DFT results

At the GGA-PBEsol level, tetragonal SnSi9 in I-4m2, #119 shows an enthalpy of formation of 0.06 eV per atom.

At the BLYP level, orthorhombic Ca2SnO4 in Pbam, #55 (remark: doubtful: it includes the strain energy of another functional's geometry) shows an enthalpy of formation of -2.58 eV per atom.

At the LDA level, trigonal GeBi2Sb2Te7 in P3m1, #156 (remark: doubtful: it includes the strain energy of another functional's geometry) shows an enthalpy of formation of -0.14 eV per atom.

At the r²SCAN level, monoclinic MgZnFe2F10 in C2, #5 (remark: not the ground state) shows an enthalpy of formation of -2.81 eV per atom.

At the revTPSS level, WMoO6 in Amm2 (remark: doubtful: it includes the strain energy of another functional's geometry) shows an enthalpy of formation of -1.84 eV per atom.

According to GGA-PBE, AgSn in R-3m (remark: doubtful: it includes the strain energy of another functional's geometry) has an enthalpy of formation of 0.07 eV per atom.

At the SevenNet-l3i5 (machine-learned potential) level, trigonal CoIr2Si6 in P-3m1, #164 shows an enthalpy of formation of -0.50 eV per atom.

At the GGA-PBE level, trigonal Pd2Pb3 in P-3m1, #164 (remark: doubtful: it includes the strain energy of another functional's geometry) shows an enthalpy of formation of -0.12 eV per atom.

At the GGA-PBE level, tetragonal RuCoNi in I4mm, #107 shows an enthalpy of formation of 0.14 eV per atom.

At the PET-MAD-S 1.6 (machine-learned potential) level, trigonal PbMg2Se3 in P-3m1, #164 shows an enthalpy of formation of -1.17 eV per atom.

According to GGA-PBE, orthorhombic Hf2ZrTiO8 in Amm2, #38 (remark: doubtful: it includes the strain energy of another functional's geometry) has an enthalpy of formation of -3.34 eV per atom.

At the RPBE level, cubic Pb2ZrRuO6 in Fm-3m, #225 shows an enthalpy of formation of -1.57 eV per atom.

According to PBE+D2, tetragonal SrTiN2 in P4/nmm, #129 has an enthalpy of formation of -1.57 eV per atom.

At the GGA-PBEsol level, TaAs in P63mc shows an enthalpy of formation of 0.16 eV per atom.

According to LDA, monoclinic Ti2PtNiSi4 in Pm, #6 has an enthalpy of formation of -0.59 eV per atom.

According to MACE-MPA-0 (machine-learned potential), monoclinic GaAl2N3 in Cm, #8 (ordered Cm structure with 44% unlike-atom pairs) has an enthalpy of formation of -1.15 eV per atom.

At the GGA-PBEsol level, W4GaSe8 in F-43m shows an enthalpy of formation of -0.46 eV per atom.

At the r²SCAN level, BaSrHfPbO6 in F-43m shows an enthalpy of formation of -2.75 eV per atom.

At the MACE-MPA-0 (machine-learned potential) level, tetragonal Ba2Te3 in I4_1md, #109 shows an enthalpy of formation of -1.43 eV per atom.

According to GGA-PBEsol, orthorhombic TiGeO4 in Cmmm, #65 has an enthalpy of formation of -2.42 eV per atom.

According to PET-OMat-S (machine-learned potential), GaAl5P5As in Cm has an enthalpy of formation of -0.57 eV per atom.

According to MACE-MPA-0 (machine-learned potential), orthorhombic Sr2SBr2 in Ibam, #72 has an enthalpy of formation of -2.13 eV per atom.

At the GGA-PBEsol level, trigonal Au4Cu5Sn3 in P3m1, #156 shows an enthalpy of formation of 0.02 eV per atom.

At the MACE-MPA-0 (machine-learned potential) level, Cd2SnZnO4 in Pmm2 shows an enthalpy of formation of -1.26 eV per atom.

According to PW91, monoclinic AlBNP in Cm, #8 (remark: doubtful: it includes the strain energy of another functional's geometry) has an enthalpy of formation of -0.38 eV per atom.

According to MS2, tetragonal Re6InGeC2 in P4/mmm, #123 (remark: doubtful: it includes the strain energy of another functional's geometry) has an enthalpy of formation of 0.58 eV per atom.

At the PBE+D3(BJ) level, SnPtS2Se2 in P2/m shows an enthalpy of formation of -0.45 eV per atom.

At the GGA-PBEsol level, rhombohedral Au3SbS3 in R3c, #161 shows an enthalpy of formation of -0.12 eV per atom.

According to SevenNet-0 (machine-learned potential), orthorhombic Cu2AuAg in Pmm2, #25 has an enthalpy of formation of 0.05 eV per atom.

At the PET-OMat-S (machine-learned potential) level, trigonal Pd4Au3Ag2In3 in P-3m1, #164 shows an enthalpy of formation of -0.30 eV per atom.

At the GGA-PBE level, monoclinic InAlN2O8 in C2, #5 shows an enthalpy of formation of -0.72 eV per atom.

According to GGA-PBE, orthorhombic W2MoS9 in Cmmm, #65 has an enthalpy of formation of -0.03 eV per atom.